According to rev-vdW-DF2, the CH3CH2CH3–NiSi(010) adsorption system (nickel/silicon surface termination, Miller indices in the b < a < c setting) (remark: this method missed its lab check on binding energies) has a ΔG_ads (harmonic approximation, 200 °C, 10 Pa) of 0.75 eV, a ΔG_ads (harmonic approximation, 300 °C, 10 Pa) of 0.97 eV and a ΔG_ads (harmonic approximation, 400 °C, 10 Pa) of 1.18 eV.

According to DFT (r2SCAN), Ca3AuN in Pm-3m (r2SCAN structure) has a ρλ at constant λ of 20.6 ×10⁻¹⁶ Ω m².

According to RPBE//rev-vdW-DF2, surface-bound MoO2Br on silicon-terminated Mo3Si(110) (remark: the same calculation in rev-vdW-DF2 missed its lab check) has a binding energy to the surface (negative if bound) of -2.86 eV and a formation energy (reference phases: Mo(s), HBr(g), H2O(g), H2(g)) of -1.63 eV.

At the ωB97M-V//ωB97X-D3(BJ) level, gas-phase elimination of an atomic chlorine anion from SiClI3⁻ to leave SiI3 (remark: not checked against measurements) shows a fragmentation energy at 0 K of 2.44 eV.

At the ωB97X-D3(BJ) level, gaseous Zr(OiPr) (name: isopropoxozirconium) shows an E_ZPE of 2.680 eV.

At the one-shot HSE06 on r2SCAN+rVV10 orbitals and geometries level, a c-ZrO2 (111) slab in vacuum (Fm-3m, 5 cation layers) (H2O uptake: 2 per 45 Å² per face) (remark: not checked against measurements; the film left that phase as it relaxed, and what it became depends on the search) shows a slab energy in excess of the bulk crystal and free H2O at 0 K, divided by the total area of both surfaces of 0.004 J/m2 and an E_form from bulk monoclinic P21/c and free molecular H2O at 0 K of 175.5 meV per cation.

At the LAK on r2SCAN geometries level, an In atom (bonded to 6 O at 2.12 to 2.26 Å) in amorphous In-Ga-Zn oxide (In:Ga:Zn = 5:1:6) (defect-free, quenched sample 2) (remark: such values missed their lab check, which had only other elements; a learned potential made the glass) shows an indium-115 quadrupolar coupling C_Q of -110 MHz.

At the a collision-limit estimate on ωB97M(2)//PBE0-D3(BJ) level, the gas-phase reaction As(CF3)3 → As(CF3)2 + CF3 (remark: not checked against measurements) shows a log10 k∞ (s⁻¹), upper bound, 200 °C of -8.7, a log10 k∞ (s⁻¹), upper bound, 300 °C of -3.7 and a log10 k∞ (s⁻¹), upper bound, 400 °C of -0.1.

At the r2SCAN-D4//ωB97X-D3(BJ) level, the gas-phase dissociative electron attachment e⁻ + Zr(NMe2)2(OH) → Zr(NMe2)(OH) + NMe2⁻ (remark: not checked against measurements; a ground state's spin is unsure) shows a 0 K thermochemical limit for the reaction of 3.44 eV.

At the DFT (r2SCAN) level, the coherent interface of Ir(111) with Ru(0001) (matched at 1:1 surface cells, rotated by 0°, Ru strained by 0.5% and 0.5%) (remark: this method missed its lab check; an idealized interface) shows an adhesion work of 5.48 J/m2.

According to harmonic transition-state theory on RPBE//rev-vdW-DF2, the fragmentation of adsorbed CH3NH2 into CH3 and NH2 adspecies on Al-terminated Al3Ta(110) has a log10 k_fwd (s⁻¹) at 200 °C of -3.3, a log10 k_fwd (s⁻¹) at 300 °C of -0.2, a log10 k_fwd (s⁻¹) at 400 °C of 2.0, a log10(k_rev/s⁻¹) at 300 °C, per site at unit coverages of -9.0 and a reactive sticking coefficient at 300 °C (log10) of -12.0.

According to ωB97M-V//ωB97X-D3(BJ), the gas-phase dissociation BH2I⁺ → BH2⁺ + I (remark: not checked against measurements) has a fragmentation energy at 0 K of 2.07 eV.

At the r2SCAN-D4//ωB97X-D3(BJ) level, the gas-phase ion-pair formation e⁻ + BEt2Cl → BEt2⁺ + Cl⁻ + e⁻ (remark: not checked against measurements) shows a 0 K thermochemical limit for the reaction of 7.64 eV.

According to hybrid DFT (HSE06), a complex of H at an interstitial site and Sn replacing Hf (H_{i}–Sn_{Hf}) in baddeleyite-type hafnium dioxide (charge 0, spin 1/2, about C1 symmetry, nucleus: O with 1 H at 0.97 Å, 2 Hf at 2.14 to 2.24 Å and 1 Sn at 2.29 Å, 2.29 Å from the atom with the most spin) (remark: this charge is never the stable one) has a principal component of A(¹⁷O) with the smallest absolute value of -72.5 MHz, a ¹⁷O A-tensor eigenvalue of intermediate magnitude of -72.8 MHz, a principal component of A(¹⁷O) with the largest absolute value of -98.8 MHz and a core-polarization contribution to the ¹⁷O isotropic hyperfine coupling constant of 5.89 MHz.

According to r2SCAN+rVV10//rev-vdW-DF2, the bond scission of adsorbed COOH that gives CO2* and H* on molybdenum (111) (remark: not checked against measurements) has an energy of reaction with all species adsorbed separately of -1.12 eV.

At the HSE06 on r2SCAN geometries level, an O atom (bonded to 3 Ga; 3.17 Å from the defect) at interstitial H (charge +1; as a hydroxyl; nearest metals Ga at 2.3 Å, Ga at 2.3 Å, Ga at 2.8 Å, Ga at 2.8 Å and Ga at 3.2 Å) in amorphous Ga2O3 (remark: such values missed their lab check; a learned potential made the glass) shows a ¹⁷O quadrupole coupling constant (C_Q) of 5.87 MHz.

At the PBEsol on HSE06 geometries level, In on Si's site next to interstitial Si in diamond cubic Si in Fd-3m (charge 0, spin 1/2, about Cs symmetry, nucleus: Si with 4 Si at 2.35 to 2.37 Å, 2.8 Å from the atom with the most spin) (remark: probably depends on the cell's size; the isotropic part lacks core polarization) shows an isotropic HFCC of ²⁹Si of -78.9 MHz and an axial spin-dipolar term b of the ²⁹Si A-tensor (A∥ = a_iso + 2b) of -0.01 MHz.

According to PBE0-D3(BJ)//ωB97X-D3(BJ), the gas-phase ion-pair formation e⁻ + TeCl(NMe2) → Te(NMe2)⁺ + Cl⁻ + e⁻ (remark: not checked against measurements) has a 0 K thermochemical limit for the reaction of 6.72 eV.

At the DFT (r2SCAN) level, a complex of H at an interstitial site and B replacing Ga (H_{i}–B_{Ga}) in cubic gallium monoarsenide (charge 0, C3v symmetry, local vibrational mode: the highest of 4, mainly a stretch of B-H) shows a fraction of the mode's kinetic energy localized on the defect's H atom of 0.93, a fraction of the mode's kinetic energy localized on the defect's B atom of 0.07 and a vibration angle of the defect's H atom from a ⟨111⟩ direction of 0 deg.

According to B2GP-PLYP-D3(BJ)//ωB97X-D3(BJ), the gas-phase atomization of YH to Y + H (remark: not checked against measurements; an atom's spin-orbit lowering may be too small) has a bond dissociation energy (BDE) at 0 K of 2.74 eV.

At the ωB97M-V//ωB97X-D3(BJ) level, the gas-phase dissociative electron attachment e⁻ + SiH3(OtBu) → SiH2(OtBu) + H⁻ (remark: not checked against measurements) shows a 0 K thermochemical limit for the reaction of 3.17 eV.

At the PBEsol at r2SCAN's lattice level, B on Si's site next to Ti on Si's site in β-Si3N4 in P63/m (charge -1, Cs symmetry, local vibrational mode: the highest of 3, mostly of atoms other than the defect's B, in a phonon gap) (remark: its lab check passed, but had no case like this) shows a harmonic frequency of 791 cm⁻¹.

At the DFT (r2SCAN) level, Al in Fm-3m (in tension along [111], other stresses relaxed) shows an E (small strain) of 124 GPa.

According to optB88-vdW//rev-vdW-DF2, the reaction [CoCl2]2(g) → 2 CoCl2(s) (remark: this method missed its lab check, putting depositions too far uphill) has a ΔE_elec of reaction of -2.57 eV, a Gibbs reaction energy at 200 °C, all gases at 1 bar each of -1.34 eV, a Gibbs reaction energy at 300 °C, all gases at 1 bar each of -1.09 eV and a Gibbs reaction energy at 400 °C, all gases at 1 bar each of -0.85 eV.